Simulation summary

When SrIn2P2 [P63/mmc] is calculated with r2SCAN+rVV10, the In–P nearest-neighbor distance is 2.63 Å and the Sr–P nearest-neighbor distance is 3.06 Å.
We ran r2SCAN+rVV10 on C₂₀H₁₆Br₂Fe₂ [P2₁/c] and found that its C–H nearest-neighbor distance is 1.08 Å, its smallest carbon–carbon separation d_min is 1.42 Å, its C–Br nearest-neighbor distance is 1.89 Å and its Fe–C nearest-neighbor distance is 2.00 Å.
When Nb₂Ru₄Zn₃ [P-3m1] is calculated with r2SCAN, the smallest ruthenium–ruthenium separation d_min is 2.53 Å, the Nb–Ru nearest-neighbor distance is 2.61 Å and the Ru–Zn nearest-neighbor distance is 2.62 Å.
We ran r2SCAN on Fe₄CoIr₅ [Pmmm] and found that its Fe–Ir nearest-neighbor distance is 2.58 Å and its Co–Ir nearest-neighbor distance is 2.59 Å.
We ran r2SCAN on K₂Co₃S₄ [Fddd] and found that its Co–S nearest-neighbor distance is 2.19 Å and its K–S nearest-neighbor distance is 3.30 Å.
When CaNiSi₃ [Cmmm] is calculated with r2SCAN, the Ni–Si nearest-neighbor distance is 2.26 Å and the Ca–Si nearest-neighbor distance is 3.00 Å.
When RbAs [P2₁2₁2₁] is calculated with r2SCAN+rVV10, the smallest arsenic–arsenic separation d_min is 2.48 Å and the Rb–As nearest-neighbor distance is 3.40 Å.
We ran r2SCAN on MgPdF₄ [Cmmm] and found that its Mg–F nearest-neighbor distance is 1.97 Å and its Pd–F nearest-neighbor distance is 2.17 Å.
When RhSi3As2 [P1] is calculated with r2SCAN, the Rh–Si nearest-neighbor distance is 2.33 Å, the smallest silicon–silicon separation d_min is 2.34 Å and the Si–As nearest-neighbor distance is 2.35 Å.
When Tl4Sm3ErS8 [R-3m] is calculated with r2SCAN+rVV10, the Er–S nearest-neighbor distance is 2.74 Å, the Sm–S nearest-neighbor distance is 2.79 Å and the Tl–S nearest-neighbor distance is 3.20 Å.
We ran r2SCAN on BaAlF6 [Fm-3m] and found that its Al–F nearest-neighbor distance is 1.79 Å and its Ba–F nearest-neighbor distance is 2.60 Å.
When BaCuF₅ [Imma] is calculated with r2SCAN, the Cu–F nearest-neighbor distance is 1.86 Å and the Ba–F nearest-neighbor distance is 2.65 Å.
When CrNbI₆ [Cm] is calculated with r2SCAN+U+rVV10, the Cr–I nearest-neighbor distance is 2.74 Å and the Nb–I nearest-neighbor distance is 2.76 Å.
When C₁₄H₁₃Ag₂NO₅P₂ [P-1] is calculated with r2SCAN+rVV10, the C–H nearest-neighbor distance is 1.08 Å, the C–N nearest-neighbor distance is 1.15 Å, the smallest carbon–carbon separation d_min is 1.39 Å, the P–O nearest-neighbor distance is 1.49 Å, the Ag–N nearest-neighbor distance is 2.23 Å and the Ag–O nearest-neighbor distance is 2.27 Å.
We ran r2SCAN on Ca₂Mn₂P₂N [C2/m] and found that its Mn–N nearest-neighbor distance is 1.87 Å, its Mn–P nearest-neighbor distance is 2.34 Å and its Ca–N nearest-neighbor distance is 2.55 Å.
We ran r2SCAN+rVV10 on RbMgBrCl₂ [P4/mmm] and found that its Mg–Cl nearest-neighbor distance is 2.49 Å, its Mg–Br nearest-neighbor distance is 2.66 Å and its Rb–Br nearest-neighbor distance is 3.52 Å.
We ran r2SCAN on CrFe₂GaN [C2/m] and found that its Fe–N nearest-neighbor distance is 1.92 Å, its Cr–N nearest-neighbor distance is 1.97 Å and its Cr–Ga nearest-neighbor distance is 2.64 Å.
When ordered ZrSe₀.₅S₁.₅ [Pmn2₁] is calculated with r2SCAN+rVV10, the Zr–S nearest-neighbor distance is 2.55 Å and the Zr–Se nearest-neighbor distance is 2.69 Å.
We ran r2SCAN on ordered K₀.₅Li₁.₅NpS₃ [C2/m] and found that its Li–S nearest-neighbor distance is 2.43 Å, its Np–S nearest-neighbor distance is 2.55 Å and its K–S nearest-neighbor distance is 3.19 Å.
We ran r2SCAN+U on MgCrSi₂O₆ [P2₁/c] and found that its Si–O nearest-neighbor distance is 1.58 Å, its Mg–O nearest-neighbor distance is 1.96 Å and its Cr–O nearest-neighbor distance is 2.04 Å.
When Hf₄Pd₁₅In [P4/mmm] is calculated with r2SCAN, the Hf–Pd nearest-neighbor distance is 2.74 Å and the Pd–In nearest-neighbor distance is 2.82 Å.
When Mg₂ScTa₃N₆ [C2/m] is calculated with r2SCAN, the Ta–N nearest-neighbor distance is 2.12 Å, the Mg–N nearest-neighbor distance is 2.19 Å and the Sc–N nearest-neighbor distance is 2.21 Å.
When CrMnPtGa [F-43m] is calculated with r2SCAN, the Cr–Ga nearest-neighbor distance is 2.66 Å, the Cr–Mn nearest-neighbor distance is 2.66 Å and the Mn–Pt nearest-neighbor distance is 2.66 Å.
When RaTa2O6 [Pbam] is calculated with r2SCAN, the Ta–O nearest-neighbor distance is 1.91 Å and the Ra–O nearest-neighbor distance is 2.77 Å.